| Compound | Symmetry | Theory | Result |
|---|---|---|---|
| Sr2MgMoN4 | Pmmn | r2SCAN | Sr-site Vzz 9.24 ×10²¹ V/m²; Sr quadrupolar asymmetry parameter ηQ 0.78; Sr quadrupolar coupling constant CQ (absolute value) 68.1 MHz; highest ν_NQR(Sr) 10.8 MHz; Mg-site Vzz -1.03 ×10²¹ V/m²; Mg quadrupolar asymmetry parameter ηQ 0.29 |
| Ca3Pt8Ag | R3m | r2SCAN | Ag-site Vzz -0.56 ×10²¹ V/m²; Ag quadrupolar asymmetry parameter ηQ 0.00 |
| Zn3(OH)2F4 | Pnnm | r2SCAN | O-site Vzz 10.4 ×10²¹ V/m²; O quadrupolar asymmetry parameter ηQ 0.14; O quadrupolar coupling constant CQ (absolute value) 6.46 MHz; highest ν_NQR(O) 1.93 MHz; H-site Vzz 4.15 ×10²¹ V/m²; H quadrupolar asymmetry parameter ηQ 0.03 |
| Y2Rh2Zn3 | C2/m | r2SCAN | Y-site Vzz -5.12 ×10²¹ V/m²; Y quadrupolar asymmetry parameter ηQ 0.08; Rh-site Vzz 11.5 ×10²¹ V/m²; Rh quadrupolar asymmetry parameter ηQ 0.83 |
| MoTe4Br | P-1 | r2SCAN+rVV10 | Mo-site Vzz -0.76 ×10²¹ V/m²; Mo quadrupolar asymmetry parameter ηQ 0.25; Mo quadrupolar coupling constant CQ (absolute value) 0.404 MHz; highest ν_NQR(Mo) 0.120 MHz; Br-site Vzz 17.6 ×10²¹ V/m²; Br quadrupolar asymmetry parameter ηQ 0.93 |
| Ba2HgCrO6 | P-1 | r2SCAN | Cr-site Vzz -1.69 ×10²¹ V/m²; Cr quadrupolar asymmetry parameter ηQ 0.57; Cr quadrupolar coupling constant CQ (absolute value) 6.12 MHz; highest ν_NQR(Cr) 3.22 MHz |
| Ca6Sn2NSe | Fm-3m | r2SCAN+rVV10 | Se-site Vzz 0.00 ×10²¹ V/m² |
| Sc2PdAl3 | R-3m | r2SCAN | Sc-site Vzz 0.61 ×10²¹ V/m²; Sc quadrupolar asymmetry parameter ηQ 0.00; Sc quadrupolar coupling constant CQ (absolute value) 3.22 MHz; highest ν_NQR(Sc) 0.690 MHz; Pd-site Vzz 2.57 ×10²¹ V/m²; Pd quadrupolar asymmetry parameter ηQ 0.00 |
| CoPt2Cu | R-3m | r2SCAN | Co-site Vzz 2.52 ×10²¹ V/m²; Co quadrupolar asymmetry parameter ηQ 0.00; Co quadrupolar coupling constant CQ (absolute value) 25.6 MHz; highest ν_NQR(Co) 5.49 MHz; Cu-site Vzz -2.16 ×10²¹ V/m²; Cu quadrupolar asymmetry parameter ηQ 0.00 |
| GdSeCl | Pmmn | r2SCAN+rVV10 | Cl-site Vzz -3.33 ×10²¹ V/m²; Cl quadrupolar asymmetry parameter ηQ 0.68; Cl quadrupolar coupling constant CQ (absolute value) 6.58 MHz; highest ν_NQR(Cl) 3.54 MHz |
| YNi2Ge2 | P4/nmm | r2SCAN | Y-site Vzz 2.18 ×10²¹ V/m²; Y quadrupolar asymmetry parameter ηQ 0.00 |
| Cu2TeSe | R3m | r2SCAN | Te-site Vzz -7.96 ×10²¹ V/m²; Te quadrupolar asymmetry parameter ηQ 0.00; Se-site Vzz 1.14 ×10²¹ V/m²; Se quadrupolar asymmetry parameter ηQ 0.00 |